DFT results

| Crystal | Space group | System | Method | Density of states within about 0.4 eV of the Fermi level [states/eV per atom] |
|---|---|---|---|---|
| NiAu4Cu3 | Pmmm | neutral Cu-on-Ni antisite, 32-atom cell | HSE06 hybrid DFT | 0.257 |
| Nb2CuCS2 | P3m1 | neutral Cu-on-Nb antisite (3-fold site), 24-atom cell | TM | 0.329 |